First-principles data

With rev-vdW-DF2, we obtain for SiH4/C54-TiSi2(111) (Si termination, Cl precoverage 7.3 nm⁻²) (periodic surface cell of 1.36 square nanometres) (remark: the surface itself rearranges; the layer rearranges into a lower form than its reference; may include a further rebuilding of the surface) a longest Si-H bond length within the adsorbate of 1.50 Å.

Calculations on SiH3N(CH3)2 on Co/Si-terminated CoSi(100) with rev-vdW-DF2 (remark: some starts fell apart, so it may be short-lived) yield a longest Si-H bond length within the adsorbate of 1.81 Å.

With rev-vdW-DF2, we obtain for adsorbed Si3H8 on tetragonal WSi2(112) (Si termination, Si precoverage 9.6 nm⁻²) (periodic surface cell of 1.24 square nanometres) a longest Si-H bond length within the adsorbate of 1.51 Å and a Si-Si bond length within the adsorbate of 2.35 Å.

Calculations on the SiH3N(CH3)2 adsorbate on the NiSi(111) slab with mixed Ni–Si termination and a pre-existing adlayer of 1.7 CH2CHCH2 units per nm² (periodic surface cell of 1.16 square nanometres) with rev-vdW-DF2 (remark: an adsorbed state may be short-lived) yield a longest Si-H bond length within the adsorbate of 1.80 Å.